Relaxed structures from a DFT study of a Ga vacancy near the interface of Al2O3 on In0.5Ga0.5As(110)

They can include metastable forms and reference structures, such as a clean host or a free molecule. Learned potentials proposed many of the starting structures, and made any amorphous part.

A periodic cell (Al120As108Ga59H8In48O180, charge -3), relaxed in HSE06:
523
Lattice="11.849 12.4576 0 -11.849 12.4576 0 0.4713 -0.3127 30.4117" pbc="T T T"
As 1.636 16.586 0.142
As 1.621 4.119 0.17
As 1.605 8.233 0.2
As -4.493 8.268 0.187
As 7.355 8.265 0.188
As 1.61 20.694 0.198
As -10.236 12.439 0.327
As 1.618 12.439 0.312
As 7.808 16.609 0.448
Ga 3.07 6.186 0.505
As -4.058 16.611 0.45
Ga 3.081 18.648 0.49
Ga -2.955 6.466 0.683
Ga -2.916 10.046 0.733
Ga 8.937 10.03 0.735
Ga -2.788 14.381 0.662
Ga 9.061 14.377 0.673
Ga -2.962 18.911 0.685
Ga 2.713 10.298 0.847
As -4.122 12.291 0.829
As 7.737 12.286 0.829
Ga -9.138 10.296 0.863
Ga -9.116 14.55 0.921
Ga 2.738 14.553 0.886
H -3.305 12.317 2.108
H 8.549 12.295 2.111
In 0.21 4.126 2.392
In 0.212 16.576 2.366
In -5.802 8.207 2.482
In 0.253 8.229 2.458
In 6.044 8.2 2.482
In -11.696 12.352 2.521
In 0.147 12.362 2.506
In -5.745 16.615 2.547
In 6.09 16.614 2.511
In 0.255 20.661 2.455
As -1.421 6.197 2.578
As 4.417 6.156 2.587
As 4.386 10.245 2.632
As -7.458 10.251 2.637
As -1.373 14.488 2.622
As -7.4 14.558 2.648
As 4.442 14.562 2.632
As -1.426 18.646 2.573
As 4.42 18.619 2.582
As -1.374 2.025 2.653
As -1.422 10.243 2.653
In -6.004 12.382 2.749
In 5.823 12.383 2.705
As -1.414 22.692 2.655
As 1.681 4.089 4.597
As -4.249 8.225 4.604
As 1.709 8.199 4.635
As 7.599 8.209 4.603
As -10.136 12.375 4.641
As 1.68 12.373 4.645
As -4.211 16.519 4.644
As 7.632 16.539 4.627
As 1.65 16.552 4.594
As 1.711 20.65 4.631
Ga 3.105 6.135 4.678
Ga -2.848 6.17 4.652
Ga -8.798 10.274 4.736
Ga -2.884 10.312 4.692
Ga 3.03 10.295 4.724
Ga 8.961 10.277 4.674
As -4.263 12.396 4.7
As 7.57 12.373 4.681
Ga 8.971 14.448 4.67
Ga -8.774 14.484 4.744
Ga -2.778 14.456 4.722
Ga 3.016 14.483 4.699
Ga -2.845 18.592 4.667
Ga 3.089 18.571 4.663
As -1.502 1.974 6.729
In 0.088 4.064 6.685
As -1.503 6.14 6.724
As 4.443 6.103 6.733
In -5.841 8.199 6.712
In 0.057 8.25 6.677
In 6.009 8.197 6.712
As -1.523 10.32 6.738
In -0.009 12.491 6.684
In -0.016 16.391 6.65
In 6.011 16.508 6.712
As -1.519 18.565 6.74
As 4.415 18.576 6.735
In 0.059 20.627 6.673
As -1.504 22.744 6.716
In 0.101 24.814 6.712
As -7.399 10.305 6.758
As 4.418 10.285 6.762
In 5.991 12.375 6.785
As -7.374 14.447 6.774
As 4.391 14.448 6.764
In -5.726 16.529 6.841
In -5.74 12.359 6.906
As -1.7 14.439 6.9
As 1.666 4.04 8.782
Ga -2.887 6.116 8.797
Ga 3.034 6.13 8.769
As -4.235 8.186 8.781
As 1.653 8.204 8.755
As 7.615 8.203 8.78
Ga -8.804 10.249 8.803
Ga 2.99 10.304 8.804
Ga 8.96 10.277 8.778
Ga -2.986 10.355 8.784
As -10.163 12.346 8.796
As 1.597 12.356 8.792
As 7.597 12.358 8.846
Ga -8.779 14.431 8.822
Ga 2.955 14.43 8.818
Ga 8.973 14.419 8.809
As -4.041 16.297 8.795
As 1.577 16.488 8.779
As 7.606 16.487 8.796
Ga -2.982 18.495 8.796
Ga 2.979 18.531 8.765
As 1.653 20.644 8.752
As -4.052 12.549 8.854
As -1.724 14.397 10.729
In -5.758 16.479 10.734
As 4.435 6.077 10.8
In -5.856 8.172 10.837
In 0.051 8.23 10.83
In 5.994 8.169 10.837
As -1.548 10.29 10.826
As 4.413 10.256 10.845
In -5.775 12.335 10.783
As 4.405 18.553 10.792
In 0.049 20.61 10.826
As -1.532 22.719 10.843
As -1.518 1.946 10.893
In 0.085 4.024 10.879
As -1.511 6.105 10.873
As -7.412 10.27 10.852
In 11.942 12.323 10.876
In 5.964 12.356 10.908
In -0.016 12.454 10.899
As -7.402 14.411 10.884
As 4.361 14.41 10.886
In -0.029 16.347 10.901
In 5.972 16.463 10.851
As -1.529 18.531 10.856
Ga 3.077 6.1 12.835
Ga -2.996 10.312 12.827
Ga 8.85 10.273 12.842
Ga 3.051 18.539 12.839
As 1.732 4.015 12.935
Ga -2.95 6.069 12.9
As 7.557 8.141 12.949
As -4.291 8.158 12.947
As 1.705 8.177 12.868
Ga -8.727 10.232 12.929
Ga 3.102 10.25 12.936
As -10.119 12.297 12.944
As 1.702 12.293 12.928
Ga -2.834 14.378 12.904
Ga 8.922 14.383 12.949
As 1.696 16.473 12.925
Ga -2.946 18.491 12.887
As 1.703 20.632 12.866
As 7.498 12.349 13.03
As -4.35 12.373 13.01
Ga -8.745 14.385 12.966
Ga 3.041 14.385 13
As -4.31 16.435 12.954
As 7.531 16.458 12.964
In -0.052 8.18 14.793
As -1.616 10.232 14.833
In -0.051 20.61 14.792
As -1.607 22.678 14.833
As -1.407 1.956 14.932
As -1.528 6.035 14.929
In 0.003 12.266 14.901
In 11.856 12.253 14.901
As -1.531 18.48 14.932
In 0.154 4.025 15.008
As 4.325 6.081 14.966
In -5.869 8.124 15.048
As -7.363 10.262 15.036
As 4.483 10.252 15.037
As -1.416 14.41 14.983
In 0.152 16.466 15.023
As 4.323 18.55 14.957
In 5.98 8.115 15.053
As -7.421 14.378 15.132
As 4.415 14.371 15.137
In -5.881 16.473 15.053
In 5.932 16.473 15.067
In -5.652 12.363 15.319
In 6.165 12.354 15.349
Ga 2.53 6.329 16.657
Ga -9.094 9.918 16.748
Ga 2.536 18.778 16.657
Ga 2.752 9.929 16.758
Ga 8.95 10.235 16.924
Ga -2.899 10.254 16.925
As 7.844 16.298 16.929
Ga -2.879 6.021 16.989
As -10.195 12.202 16.97
As 1.654 12.205 16.978
Ga -9.04 14.385 17.003
Ga 2.803 14.391 17.017
As -3.994 16.28 16.954
Ga -2.871 18.46 16.996
As 1.056 8.195 17.072
As 1.06 20.645 17.069
As -4.283 8.063 17.183
As 7.57 8.053 17.185
Ga -2.347 14.253 17.241
Ga 9.461 14.277 17.185
As 1.44 4.132 17.314
As 1.454 16.594 17.324
As -4.049 12.408 17.446
As 7.812 12.405 17.437
H -8.37 9.47 18.217
H 3.483 9.467 18.215
H 7.099 16.332 18.246
O 3.531 6.652 18.256
O -1.484 9.982 18.301
H -4.744 16.35 18.269
O 3.544 19.109 18.25
O -1.484 22.426 18.298
O -1.18 2.75 18.424
O -1.145 15.237 18.459
O -1.919 5.516 18.822
O -1.904 17.983 18.844
O -8.445 13.919 18.907
O 3.411 13.921 18.915
Al -0.607 4.346 18.991
Al -0.574 16.835 19.037
O -1.366 12.904 19.076
O 10.469 12.88 19.09
O -6.876 16.567 19.118
O 4.98 16.566 19.123
Al -0.817 11.33 19.211
Al 11.033 11.315 19.21
Al -9.731 12.599 19.307
Al 2.123 12.602 19.313
Al 3.808 5.367 19.396
Al 3.861 8.001 19.364
Al 3.813 17.824 19.393
Al 3.864 20.458 19.361
Al -4.775 8.473 19.63
Al 7.07 8.475 19.63
O -6.581 9.094 19.597
O 5.266 9.096 19.596
Al -2.08 9.121 19.746
O -3.763 9.895 19.703
O 8.084 9.898 19.695
Al -2.083 21.572 19.746
O 0.826 11.183 19.789
O 0.829 23.631 19.78
Al -0.709 1.788 19.937
O -3.05 7.678 19.875
O -3.059 20.137 19.885
Al -0.692 14.261 19.952
Al -7.836 15.191 19.973
Al 4.017 15.193 19.98
O -5.542 11.604 20.1
O 6.306 11.608 20.095
O 2.8 4.143 20.222
Al -2.838 6.041 20.24
O -8.589 11.273 20.219
O 3.261 11.277 20.224
O 2.806 16.603 20.229
Al -2.842 18.5 20.25
O 1.104 1.372 20.257
O 2.311 8.389 20.324
O 1.115 13.834 20.271
O 2.309 20.837 20.318
O 4.56 6.637 20.404
Al -6.93 10.634 20.392
Al 4.919 10.635 20.392
O -5.913 14.804 20.428
O 5.944 14.804 20.433
Al -5.616 16.525 20.368
Al 6.237 16.525 20.377
O 0.738 18.201 20.442
O 4.562 19.094 20.403
O -4.494 5.416 20.515
O 0.749 5.759 20.456
Al 1.943 10.113 20.55
O -4.498 17.875 20.521
Al 1.945 22.563 20.544
O -0.908 3.606 20.684
O -0.542 8.557 20.699
O -0.89 16.071 20.719
O -0.543 21.007 20.695
O -1.749 10.75 20.781
O 10.1 10.736 20.781
Al -3.718 11.235 20.765
Al 8.134 11.233 20.762
Al -5.511 13.18 20.77
Al 6.338 13.178 20.775
Al 0.832 7.433 20.908
Al 0.828 19.88 20.899
O -3.783 13.024 21.124
O 8.067 13.021 21.126
O -5.101 7.979 21.412
O 6.743 7.98 21.411
Al 1.68 4.661 21.482
Al 1.677 17.113 21.485
Al -5.946 6.397 21.554
Al 5.903 6.395 21.552
O -1.161 13.681 21.702
O 10.687 13.686 21.701
O -8.303 14.633 21.659
O 3.554 14.636 21.667
Al 1.853 1.82 21.777
Al 1.863 14.277 21.792
O -1.992 5.948 21.855
O -6.443 17.04 21.864
O 5.412 17.042 21.87
O -1.999 18.406 21.868
Al -0.63 9.969 21.98
Al -0.628 22.419 21.978
O -6.599 12.9 22.078
O 5.251 12.899 22.083
Al -1.591 4.22 22.21
O 1.233 9.981 22.167
O -6.841 10.214 22.151
O 5.01 10.215 22.151
Al -2.812 13.901 22.241
Al 9.035 13.901 22.242
Al -1.597 16.68 22.23
O 1.234 22.433 22.162
O -4.069 10.523 22.404
O 7.781 10.521 22.402
O 1.144 3.237 22.501
O 1.155 15.694 22.516
Al -5.354 9.278 22.566
Al 6.494 9.277 22.566
O -3.073 15.633 22.613
O 8.778 15.634 22.608
O 2.63 5.468 22.729
O 0.597 7.131 22.734
O 2.631 17.928 22.725
O 0.596 19.577 22.725
Al -1.192 7.18 22.988
O -10.419 12.994 22.954
O 1.435 12.993 22.963
Al -7.026 14.461 22.977
Al 4.829 14.462 22.985
Al -1.192 19.634 22.994
O 5.178 6.648 23.135
Al -0.36 12.906 23.064
Al 11.485 12.904 23.059
O 5.177 19.107 23.135
O -1.403 8.909 23.193
O -1.399 21.362 23.195
Al 4.33 5.072 23.318
O -0.777 11.267 23.302
O 11.072 11.264 23.297
Al -7.069 11.646 23.261
Al 4.782 11.645 23.264
Al 4.329 17.53 23.319
O -0.693 4.409 23.709
Al 1.986 9.696 23.735
O -2.883 12.928 23.719
O 8.968 12.926 23.719
O -0.691 16.867 23.721
Al 1.985 22.153 23.732
Al 1.98 6.657 23.918
O 2.911 8.217 23.855
O -5.382 14.468 23.872
O 6.473 14.468 23.873
Al 1.979 19.113 23.917
O 2.908 20.675 23.854
Al -3.869 11.423 23.953
Al 7.982 11.42 23.95
O -7.554 15.91 24.023
O 4.299 15.912 24.029
O -8.638 10.946 24.143
O 3.214 10.945 24.147
Al -4.225 15.794 24.106
Al 7.63 15.795 24.104
O -5.681 8.75 24.193
O 6.17 8.749 24.194
O -5.566 11.739 24.197
O 6.287 11.737 24.199
O -7.746 13.232 24.152
O 4.11 13.231 24.16
Al 0.488 3.023 24.287
Al 0.494 15.48 24.298
O -0.644 1.585 24.369
Al 4.547 7.677 24.403
O -0.644 14.046 24.371
Al 4.545 20.136 24.402
Al -9.487 13.045 24.48
Al 2.367 13.044 24.49
O -1.703 6.729 24.61
Al -1.111 10.066 24.6
O 6.949 17.239 24.649
O -1.7 19.188 24.617
Al -1.11 22.524 24.598
O -4.908 17.238 24.651
O 2.082 2.267 24.94
O 3.627 6.054 24.905
O 0.716 9.716 24.922
O 2.088 14.723 24.948
O 3.624 18.512 24.904
O 0.716 22.174 24.921
O -2.962 10.315 24.957
O 8.889 10.314 24.956
Al -2.318 13.777 25.228
Al 9.533 13.773 25.23
Al -0.59 5.361 25.251
Al -5.805 13.19 25.256
Al 6.046 13.187 25.258
O -3.008 15.411 25.348
O 8.846 15.409 25.348
Al -0.587 17.818 25.261
O 0.929 6.421 25.394
O 0.929 18.882 25.395
Al -8.139 15.277 25.555
Al 3.714 15.279 25.563
O 0.266 3.866 25.847
Al -5.276 8.519 25.909
Al 6.575 8.52 25.91
O 0.274 16.325 25.858
Al -8.52 11.069 25.989
Al 3.333 11.066 25.993
O -9.788 12.298 26.042
O 2.066 12.295 26.049
O -4.107 12.975 25.954
O 7.746 12.975 25.956
O -4.301 7.026 26.071
Al -2.55 7.049 26.145
O -7.009 8.191 26.123
O 4.843 8.191 26.124
O -4.3 19.484 26.073
Al -2.55 19.506 26.15
O -6.906 11.472 26.3
O 4.947 11.475 26.302
O -6.821 14.288 26.321
O 5.037 14.292 26.324
Al -4.98 17.786 26.285
Al 6.871 17.786 26.284
O -1.06 10.333 26.372
O -1.058 22.796 26.37
Al 3.799 5.637 26.636
Al 3.799 18.097 26.636
O 3.009 4.012 26.723
O -1.627 5.666 26.748
O 3.012 16.472 26.729
O 2.538 9.736 26.828
Al 0.668 9.968 26.775
Al -2.846 10.119 26.78
Al 9.006 10.121 26.78
O -1.628 18.122 26.752
O 2.536 22.199 26.828
Al 0.667 22.428 26.774
O -4.691 9.836 26.917
O 7.161 9.837 26.917
O -1.741 13.91 26.874
O 10.111 13.907 26.877
O 5.389 5.46 27.067
Al 1.199 6.842 27.142
O 5.39 17.917 27.063
Al 1.199 19.303 27.144
Al 1.339 3.691 27.249
Al -2.846 15.532 27.157
Al 9.005 15.531 27.154
O -2.38 8.387 27.269
Al 1.344 16.149 27.266
O -2.378 20.848 27.27
O 2.917 6.989 27.424
O 2.917 19.45 27.424
Al 3.758 8.59 27.51
O -4.102 16.784 27.479
O 7.748 16.783 27.478
Al 3.756 21.051 27.51
O 0.315 8.297 27.578
O 0.316 20.759 27.579
Al -6.073 10.753 27.678
Al 5.778 10.753 27.68
Al -3.909 12.825 27.719
Al 7.943 12.824 27.719
O 0.958 1.998 27.816
Al -10.078 12.799 27.835
Al 1.774 12.794 27.847
O 0.96 14.451 27.818
O 0.762 5.292 27.942
O 0.761 17.756 27.946
O -2.759 11.492 27.959
O 0.513 11.47 27.953
O 9.094 11.493 27.964
O 0.51 23.936 27.957
Al -6.874 13.685 28.068
Al 4.981 13.687 28.07
O -8.436 13.014 28.234
O 3.42 13.02 28.232
Al -0.747 14.334 28.246
Al -0.748 1.879 28.251
O -1.427 3.531 28.309
Al -0.974 5.232 28.343
O -5.548 12.357 28.276
O 6.306 12.356 28.279
O -3.786 14.47 28.269
O 8.067 14.469 28.27
O -1.426 15.987 28.31
Al -0.975 17.69 28.347
O -7.081 9.596 28.468
O 4.769 9.595 28.468
Al -1.173 8.27 28.618
Al -1.172 20.728 28.619
Al -1.114 11.496 28.78
Al 10.736 11.5 28.79
Al -4.88 15.795 28.856
Al 6.975 15.794 28.856
O -6.402 15.05 28.991
O 5.454 15.048 28.999
O -1.329 6.623 29.336
O -1.331 19.084 29.336
O -1.269 9.829 29.474
O -1.14 13.173 29.482
O 10.706 13.182 29.496
O -1.266 22.288 29.48
H 4.596 5.876 29.745
H 4.617 18.358 29.74
